DFT results

LAK on r2SCAN geometries run on InGaZnO4 in the amorphous phase, Zn atom (bonded to 4 O; 3.71 Å from the defect) at an O vacancy holding one H (charge -1; as H on metal; the missing O was bonded to 3 In and 1 Zn; nearest metals In at 2.1 Å, In at 2.1 Å, In at 2.4 Å, Zn at 2.4 Å and Zn at 3.0 Å) (remark: such values missed their lab check; a learned potential made the glass; it may ionize in a larger cell; metals trap two of the electrons, and in HSE06 such forms are almost never as stable as charge +1) finished: quadrupole coupling C_Q of ⁶⁷Zn = 24.1 MHz
HSE06 on r2SCAN geometries run on amorphous oxide of Ga and Zn in the atomic ratio 1:5, Zn atom (bonded to 3 O; to 4 O without the defect; 1.63 Å from the defect) at an O vacancy (charge 0; the missing O was bonded to 1 Ga and 3 Zn; nearest metals Zn at 1.5 Å, Zn at 1.6 Å, Zn at 1.6 Å, Ga at 2.6 Å and Zn at 3.2 Å) (remark: such values missed their lab check; a learned potential made the glass) finished: quadrupole coupling C_Q of ⁶⁷Zn = 20.1 MHz